With r2SCAN, we obtain for Cd2ZnTe2Se (Imm2) a theoretical density of 5.64 g/cm³, a decomposition energy (negative if stable) of 46 meV per atom and an energy of cohesion of 2.40 eV/atom.

Calculations on CaRu2As2 (I4/mmm) with r2SCAN yield a theoretical density of 7.19 g/cm³, an energy of cohesion of 4.82 eV/atom and an electronic DOS g(E$_{F}$) of 0.268 per eV per atom.

Calculations on Mg6TiO8 (Fm-3m) with r²SCAN+rVV10 yield a theoretical density of 3.60 g/cm³, a decomposition energy (negative if stable) of 35 meV per atom and an energy of cohesion of 5.65 eV/atom.

Calculations on triclinic Ba$_{8}$MgHf$_{12}$O$_{32}$ (P1) (spin polarization neglected) with r2SCAN yield a theoretical density of 7.24 g/cm³ and an energy of cohesion of 6.95 eV/atom.

With r²SCAN+rVV10, we obtain for monoclinic Cu$_{2}$CdGeTe$_{3}$Se (Cm) a theoretical density of 6.00 g/cm³, a decomposition energy (negative if stable) of 25 meV per atom and an energy of cohesion of 3.22 eV/atom.

Calculations on trigonal Mg$_{2}$In$_{2}$S$_{5}$ (P$\bar{3}$m1) with rev-vdW-DF2 yield a theoretical density of 3.60 g/cm³ and a decomposition energy (negative if stable) of 27 meV per atom.

With r2SCAN, we obtain for Ba4Au7SbF32 (P1) a theoretical density of 5.97 g/cm³, a decomposition energy (negative if stable) of 54 meV per atom and an energy of cohesion of 3.63 eV/atom.

With r2SCAN, we obtain for orthorhombic LaSn$_{2}$ (Cmmm) a theoretical density of 7.01 g/cm³, a decomposition energy (negative if stable) of 11 meV per atom, an energy of cohesion of 4.17 eV/atom and an electronic DOS g(E$_{F}$) of 0.44 per eV per atom.

Calculations on rhombohedral BaYMg$_{17}$ (R3m) with r2SCAN yield a theoretical density of 2.23 g/cm³, a decomposition energy (negative if stable) of 15 meV per atom, an energy of cohesion of 1.90 eV/atom and an electronic DOS g(E$_{F}$) of 0.47 per eV per atom.

With r2SCAN, we obtain for triclinic Bi$_{4}$CdO$_{8}$ (P$\bar{1}$) a theoretical density of 8.16 g/cm³, a decomposition energy (negative if stable) of 102 meV per atom and an energy of cohesion of 3.64 eV/atom.

Calculations on orthorhombic MgCoAl$_{4}$ (Pmma) with r2SCAN yield a theoretical density of 3.30 g/cm³, a decomposition energy (negative if stable) of 23 meV per atom, an energy of cohesion of 3.70 eV/atom and an electronic DOS g(E$_{F}$) of 0.24 per eV per atom.

With r²SCAN+D4, we obtain for triclinic HgGe$_{15}$Si$_{16}$S$_{48}$ (P1) a theoretical density of 2.90 g/cm³ and a decomposition energy (negative if stable) of 33 meV per atom.